DFT results

crystal; space group; case; functional; remark; result
a-InGaZnO (In:Ga:Zn = 2:3:1); -; "O atom (neighbours Ga at 1.81 Å (which has 3 O), Ga at 1.86 Å (4 O), In at 2.23 Å (6 O); 3.09 Å from the defect) at an O vacancy (charge +1; the missing O was bonded to 2 In and 2 Ga; nearest metals Ga at 1.9 Å, In at 2.0 Å, In at 2.6 Å, Ga at 2.7 Å and Zn at 3.0 Å)"; LAK on r²SCAN geometries; "a learned potential made the glass; this form is never the stable one in HSE06"; "integrated s spin density within the atom's PAW sphere 0.006 electrons; n_p↑ − n_p↓ within the atomic PAW sphere 0.085 electrons"
P21/c-ZrO₂; -; pinned to the (011) surface mesh of the polar phase at -1% biaxial strain, own lowest-energy film orientation; LDA; not checked against measurements; "min(a_pc, b_pc, c_pc) 5.094 Å; intermediate pseudocubic lattice parameter 5.161 Å; length of the longest pseudocubic cell edge 5.351 Å"
K + Rb system (two neutral atoms in free space); -; lowest state found, E(AB) − E(A) − E(B); scalar-relativistic ωB97M-V; not checked against measurements; "pair interaction energy at an interatomic distance of 2 Å 5.456 eV; pair interaction energy at an interatomic distance of 2.2 Å 2.850 eV; pair interaction energy at an interatomic distance of 2.4 Å 1.474 eV; pair interaction energy at an interatomic distance of 2.6 Å 0.712 eV; pair interaction energy at an interatomic distance of 2.8 Å 0.250 eV; pair interaction energy at an interatomic distance of 3 Å -0.060 eV"
CHOH_ads → COH_ads + H_ads on aluminum-terminated Al₃Ti(110); -; -; RPBE//rev-vdW-DF2; -; intrinsic activation energy of the surface step, from the adsorbed reactant 0.49 eV
amorphous InGaZnO₄ with a low mass density of 5.24 g cm⁻³; -; "O atom (bonded to 1 In, 1 Ga and 1 Zn; 2.66 Å from the defect) at interstitial H (charge -1; as a hydroxyl; nearest metals In at 2.5 Å, In at 2.7 Å, Zn at 2.8 Å, In at 2.8 Å and In at 3.1 Å)"; HSE06 on r²SCAN geometries; "such values missed their lab check; a learned potential made the glass; metals trap two of the electrons, and in HSE06 such forms are almost never as stable as charge +1; includes a lasting rearrangement of the glass"; ¹⁷O quadrupole coupling constant (C_Q) 4.56 MHz
Si; Fd3̄m, no. 227; vanadium impurity on a silicon site at a pure-edge Lomer dislocation, Burgers vector 1/2⟨110⟩, line along ⟨110⟩, glide plane (001), core structure: 5/7 ring, one defect per 15.4 Å of line; r2SCAN; "this method missed its lab check; the crystal between the cell's cores is strongly sheared"; "E_b to the dislocation (q = -1, E_b > 0 attractive) 1.15 eV; E_b to the dislocation (q = 0, E_b > 0 attractive) 1.12 eV"
a-InGaZnO (In:Ga:Zn = 1:3:6); -; "Zn atom (bonded to 5 O; 2.73 Å from the defect) at interstitial H (charge -1; as a hydroxyl; nearest metals Zn at 2.3 Å, Zn at 2.4 Å, Ga at 2.4 Å, Zn at 2.7 Å and Zn at 2.9 Å)"; r2SCAN; "such values missed their lab check; a learned potential made the glass; metals trap two of the electrons, and in HSE06 such forms are almost never as stable as charge +1"; "zinc-67 quadrupolar coupling C_Q 24.5 MHz; quadrupole asymmetry parameter η 0.52"
gas-phase dissociative ionization e⁻ + SiMe3F → SiMe2F + CH3⁺ + 2 e⁻; -; -; B2GP-PLYP-D3(BJ)//ωB97X-D3(BJ); not checked against measurements; thermodynamic threshold (T = 0 K) 13.73 eV
elementary step CCHCH(O)CCC* + * → CCCCHO* + CHC* on Ru(101̄1); -; -; r²SCAN+rVV10//rev-vdW-DF2; not checked against measurements; ΔE_rxn (species adsorbed separately) -0.74 eV
toluene adsorbed on α-cristobalite SiO2(101) with 4.9 single silanols per nm²; -; molecular adsorption, coverage 0.61 nm⁻²; RPBE-D3//r²SCAN+rVV10; the same calculation in r2SCAN+rVV10 missed its lab check; adsorption energy (negative if bound) -0.63 eV
3C-SiC; F4̄3m, no. 216; Be_{C} defect, charge state +4, off-site Be (interstitial–vacancy-like), free-carrier scattering neglected, defect concentration 1×10²⁰ cm⁻³; HSE06 (partly with r²SCAN force constants) + T-matrix and Boltzmann transport; "the same calculation in r2SCAN missed its lab check on dopants that give free carriers; may not be converged in the phonon mesh; from a small supercell, whose images affect the defect strongly"; κ_L (300 K, defect mass perturbation only) 537 W/m·K
amorphous In-Zn-O with In:Zn = 1:5; -; Zn atom (bonded to 5 O at 1.95 to 2.24 Å), non-defective cell, melt-quench realization 2; r²SCAN with semicore states; "such values missed their lab check; a learned potential made the glass"; zinc-67 quadrupolar coupling C_Q -18.4 MHz
Se + Au system (two neutral atoms in free space); -; lowest-energy state found, zero impact parameter, as a function of c.m. collision energy; scalar-relativistic r²SCAN; not checked against measurements; "distance of closest approach at 1000 eV 0.691 Å; distance of closest approach at 3000 eV 0.509 Å"
hydroxylated monoclinic HfO2(-111), with 2.3 terminal OH and 2.3 bridging OH per nm²; -; "C atom (bonded to 3 H and N; one of 6 alike) of intact adsorbed HfCp(NMe2)3, coverage 0.76 per nm²"; HSE06 ΔSCF on r²SCAN+rVV10 geometries; not checked against measurements; C 1s core-level shift (CLS) from the C site with 3 H and one N as bonded neighbors in gas-phase Hf(C5H5)(NMe2)3 -0.06 eV
CH₃C(N)NCH(CH₂)CH₂(a) → CH₃C(N)NCH(CH)CH₂(a) + H(a) on CoAl(110)-Al/Co; -; -; optB88-vdW//rev-vdW-DF2; not checked against measurements; ΔE_rxn (species adsorbed separately) -0.10 eV
pristine molybdenum (110) substrate; -; "surface Mo atom (bonded to 10 Mo, and to F and W of the adsorbate; level with the adsorbate-free surface's top heavy atom; one of 2 alike) beside the adsorbed product of the step WF6 → WF5* + F*, adsorbate coverage of 0.89 per nm²"; r²SCAN+rVV10; the product may have lower forms; "shortest Mo-Mo bond distance 2.66 Å; longest Mo-Mo bond distance 3.33 Å; surface–adsorbate Mo–F bond length 2.20 Å; surface–adsorbate Mo–W bond length 2.64 Å"